First-principles data

r2SCAN meta-GGA run on Sr2Ag3AuZn4 (space group P-4m2, no. 115) finished: plasma frequency = 5.39 eV, rms Fermi velocity = 7.47 ×10⁵ m/s, resistivity times mean free path = 13.4 ×10⁻¹⁶ Ω m², lowest plasma frequency = 4.31 eV, highest plasma frequency = 5.86 eV, resistivity times mean free path along best axis = 11.2 ×10⁻¹⁶ Ω m²
r2SCAN meta-GGA run on ZnTiO3 (space group Cmc2_1, no. 36) finished: quadrupole coupling size (Ti) = 12.1 MHz, highest NQR line (Ti) = 2.50 MHz
r2SCAN meta-GGA run on RbLi2F3 (space group I4/mmm, no. 139) finished: hole mass (in the ab plane) = 1.6 m_e
r2SCAN+rVV10 run on KNaPaTe3 (space group P2_1/m, no. 11) finished: formation energy = -1.2 eV/atom
r2SCAN with spin–orbit coupling run on Sn4SF6 (space group Cmc21) finished: valence spin splitting = 0.00 meV, conduction spin splitting = 100 meV, conduction spin splitting coefficient α = 0.72 eV Å
r2SCAN meta-GGA run on Y2GaSi2 (space group P4/mbm) finished: mean Bader charge (Y) = 1.56 e, mean Bader charge (Ga) = -0.49 e, mean Bader charge (Si) = -1.32 e
r2SCAN meta-GGA run on ThZrF8 (space group P2_1/c, no. 14) finished: electrons per atom (filled shells, Th 6d) = 1.1, band centre from the valence band top (filled shells, Th 6d) = -2.80 eV, electrons per atom (filled shells, Th 5f) = 0.5, band centre from the valence band top (filled shells, Th 5f) = -1.90 eV, electrons per atom (filled shells, Zr 4d) = 1.4, band centre from the valence band top (filled shells, Zr 4d) = -2.94 eV
HSE06 hybrid DFT run on BaGa2Sb2 (space group R-3m) finished: calculated band gap = 0.0 eV [lab value: BaGa2Sb2 (orthorhombic, Pnma): band gap 0.35 eV (approximate)]